Calculations on monoclinic KNaBe2F6 (No. 15) with DFT (r2SCAN) yield an average atomic basin volume of potassium from Bader analysis of 18.2 Å^3, an average atomic basin volume of sodium from Bader analysis of 8.0 Å^3, an average atomic basin volume of beryllium from Bader analysis of 1.3 Å^3 and an average atomic basin volume of fluorine from Bader analysis of 15.6 Å^3.
With r2SCAN+U+rVV10, we obtain for triclinic Cu2HgI5 (No. 1) an average atomic basin volume of copper from Bader analysis of 15.5 Å^3, an average atomic basin volume of mercury from Bader analysis of 27.8 Å^3 and an average atomic basin volume of iodine from Bader analysis of 42.9 Å^3.
Calculations on cubic Fr2TlYBr6 (No. 225) with r2SCAN+rVV10 yield an average atomic basin volume of francium from Bader analysis of 49.5 Å^3, an average atomic basin volume of thallium from Bader analysis of 29.2 Å^3, an average atomic basin volume of yttrium from Bader analysis of 14.4 Å^3 and an average atomic basin volume of bromine from Bader analysis of 43.5 Å^3.
With DFT (r2SCAN), we obtain for tetragonal Zr2TaPd (No. 123) an average atomic basin volume of zirconium from Bader analysis of 15.6 Å^3, an average atomic basin volume of tantalum from Bader analysis of 23.5 Å^3 and an average atomic basin volume of palladium from Bader analysis of 22.8 Å^3.
With DFT (r2SCAN), we obtain for orthorhombic Ca4PdSn8 (No. 25) an average atomic basin volume of calcium from Bader analysis of 15.0 Å^3, an average atomic basin volume of palladium from Bader analysis of 24.9 Å^3 and an average atomic basin volume of tin from Bader analysis of 33.1 Å^3.
With DFT (r2SCAN), we obtain for Sc5HfIn2 (Pbam) an average atomic basin volume of scandium from Bader analysis of 15.6 Å^3, an average atomic basin volume of hafnium from Bader analysis of 30.6 Å^3 and an average atomic basin volume of indium from Bader analysis of 37.3 Å^3.
Calculations on Y2GaSi2 (C2/m) with DFT (r2SCAN) yield an average atomic basin volume of yttrium from Bader analysis of 16.5 Å^3, an average atomic basin volume of gallium from Bader analysis of 21.0 Å^3 and an average atomic basin volume of silicon from Bader analysis of 24.5 Å^3.
With DFT (r2SCAN), we obtain for orthorhombic ordered MgGa2.5Al0.5 (No. 55) an average atomic basin volume of magnesium from Bader analysis of 6.2 Å^3, an average atomic basin volume of gallium from Bader analysis of 22.4 Å^3 and an average atomic basin volume of aluminum from Bader analysis of 17.0 Å^3.
Calculations on hexagonal MgTa3S6 (No. 182) with DFT (r2SCAN) yield an average atomic basin volume of magnesium from Bader analysis of 5.6 Å^3, an average atomic basin volume of tantalum from Bader analysis of 13.1 Å^3 and an average atomic basin volume of sulfur from Bader analysis of 23.7 Å^3.
With DFT (r2SCAN), we obtain for Pd6GeAs2 (P-62m) an average atomic basin volume of palladium from Bader analysis of 15.9 Å^3, an average atomic basin volume of germanium from Bader analysis of 12.2 Å^3 and an average atomic basin volume of arsenic from Bader analysis of 15.4 Å^3.
Calculations on rhombohedral cadmium phosphite (CdHPO3) (No. 148) with DFT (r2SCAN) yield an average atomic basin volume of cadmium from Bader analysis of 14.7 Å^3, an average atomic basin volume of hydrogen from Bader analysis of 9.5 Å^3, an average atomic basin volume of phosphorus from Bader analysis of 3.7 Å^3 and an average atomic basin volume of oxygen from Bader analysis of 15.4 Å^3.
Calculations on rhombohedral Ba6RhPt2Ag (No. 146) with DFT (r2SCAN) yield an average atomic basin volume of barium from Bader analysis of 36.4 Å^3, an average atomic basin volume of rhodium from Bader analysis of 43.2 Å^3, an average atomic basin volume of platinum from Bader analysis of 44.4 Å^3 and an average atomic basin volume of silver from Bader analysis of 49.7 Å^3.